Within ωB97X-D3(BJ), gaseous GeF2Br2⁺ (doublet, cation of: dibromodifluorogermane) is found to have a Ge partial atomic charge (Hirshfeld) of 0.68 e, a partial charge per F atom (Hirshfeld) of -0.14 e, a partial charge per Br atom (Hirshfeld) of 0.30 e, a Hirshfeld spin density on Ge of 0.01, a per-atom F Hirshfeld spin population of 0.00 and a per-atom Br Hirshfeld spin population of 0.50.